Simulation summary

Q: What does transition-state theory on optB88-vdW//r2SCAN+rVV10 (no better than guessing on published processes) give for the initial uptake of tricarbonyl(cycloheptatriene)molybdenum after the inhibitor butylphosphonic acid (100 Pa; a full layer wherever it stays) on bare Mo(110) surface relative to amorphous SiO$_2$ with 4.1 OH nm⁻² (precursor partial pressure 10 Pa) (remark: r2SCAN+rVV10 missed its lab check on sticking probabilities; first steps on ideal surfaces, not a film's selectivity; one patch of a glass that a learned potential made; the slab has a lower form; this approach missed its lab check on selectivity; uptake on Mo(110) is rough; uptake on SiO2 is rough)?
A: The log10[uptake rate on Mo(110) / uptake rate on SiO$_2$] at 150 °C is -52.4 and the log10[uptake rate on Mo(110) / uptake rate on SiO$_2$] at 250 °C is -43.3.

Task: estimate the RPBE//r2SCAN+rVV10 result for the reaction La* + 3 Cl* + 3 Hacac(g) → La vacancy + La(acac)3(g) + 3 HCl(g) at a top La atom (originally bonded to 8 Cl) on LaCl$_3$ (10$\bar{1}$0) (surface area of 1.96 nm² per cell) (remark: r2SCAN+rVV10 missed its lab check on which materials etch).
Answer: net reaction energy per atom removed 1.86 eV

Q: What does rev-vdW-DF2//r2SCAN+rVV10 give for the reaction Ru(tmm)(CO)3 → C7H5O3Ru* + H* (by C-H scission; Ru(tmm)(CO)3 = tricarbonyl(trimethylenemethane)ruthenium) at a full inhibitor layer of 2,2,6,6-tetramethyl-3,5-heptanedione (enol) (bound by Hthd → C11H19O2* + ½ H2; 1.9 per nm²) on bare Ru(0001) (1.57 nm² cell) (remark: not checked against measurements; the inhibitors move aside, over an unknown barrier)?
A: The ΔE$_{rxn}$ (separated reactants → adsorbed products) is 1.37 eV.

Task: estimate the r2SCAN+rVV10 result for iPrOH adsorbed on Ir(111), with a quarter layer of O in fcc hollows (2×2) (molecular adsorbate, areal density 0.98 nm⁻²).
Answer: net charge of the adsorbed species by Bader partitioning 0.13 e and change in surface work function due to the adsorbate -1.09 eV

Task: estimate the RPBE ΔSCF on r2SCAN+rVV10 geometries result for bare WC(0001), ending in W (remark: its lab check passed, but had no case like this).
Answer: bulk C 1s core-level BE (interior component, zero at the Fermi level, one-line calibration to experiment) 282.79 eV

Task: estimate the r2SCAN result for F substituting for O (F$_{O}$) in zircon (ZrSiO$_4$) (charge +1, atom: O with 1 Si at 1.59 Å and 2 Zr at 2.19 to 2.27 Å, 2.4 Å from the defect).
Answer: net Bader charge on O in the ground state -1.50 e and change in O Bader charge relative to the perfect crystal -0.02 e

Q: What does HSE06 on r2SCAN geometries give for an O atom (of a hydroxyl; neighbours Zn at 1.98 Å (which has 4 O), Zn at 2.00 Å (4 O), Zn at 2.09 Å (4 O); H at 1.022 Å; 1.02 Å from the defect) at interstitial H (charge +1; as a hydroxyl; nearest metals Zn at 2.3 Å, Zn at 2.3 Å, Zn at 2.7 Å, Zn at 2.7 Å and Ga at 2.8 Å) in amorphous phase of In-Ga-Zn-O with 2:1:3 cation stoichiometry (remark: such values missed their lab check; a learned potential made the glass)?
A: The C_Q (e²qQ/h) of ¹⁷O is -2.97 MHz and the quadrupolar asymmetry parameter η$_Q$ is 0.87.

Q: What does LDA on r2SCAN+rVV10 geometries give for the 5-cation-layer free-standing (111) slab of cubic P$\bar{4}$3m HfO$_2$ (double-sided H$_2$O adsorption, 2 per side per 44 Å² cell) (remark: the same calculation in r2SCAN+rVV10 missed its lab check; the film left that phase as it relaxed, and what it became depends on the search; the bare film was held to its symmetry)?
A: The adsorption energy per H$_2$O relative to the bare film (negative if favorable) is -1.820 eV.

Task: estimate the r2SCAN+rVV10//rev-vdW-DF2 result for WF$_2$(ads) on W(110) (remark: the same calculation in rev-vdW-DF2 missed its lab check).
Answer: ΔE$_f$ (vs. W(s), HF(g), H$_2$(g)) -2.19 eV

Q: What does r2SCAN on HSE06 geometries give for Cu on Ti's site in tetragonal SrTiO3 (space group I4/mcm) (charge -1, spin 1, about C1 symmetry, nucleus: Cu with 6 O at 1.97 to 2.00 Å, part of the defect and with the most spin) (remark: transition-metal guests' couplings missed their lab check; some of the distortion may be the host's own; the orbital term is left out, and may be large)?
A: The dipolar ⁶³Cu hyperfine coupling A$_{dip}$ (A∥ = A$_{iso}$ + 2A_dip) is -0.99 MHz.

Q: What does r2SCAN-D4//PBE0-D3(BJ) give for the gas-phase reaction ZnF2 + NH3 → ZnF(NH2) + HF (remark: not checked against measurements)?
A: The heat of reaction at 298 K (ΔH, negative if exothermic) is 39.8 kJ/mol.

Q: What does HSE06 give for wurtzite AlN with 4.17% Dy on the cation sublattice (zero stress, one Al$_{46}$Dy$_2$N$_{48}$ special quasirandom structure (SQS)) (remark: the same calculation in r2SCAN+rVV10 missed its lab check)?
A: The ε∞ (E ⊥ c) is 4.26 and the electronic contribution-only relative permittivity ε$_∞$,33, 3 ∥ c is 4.42.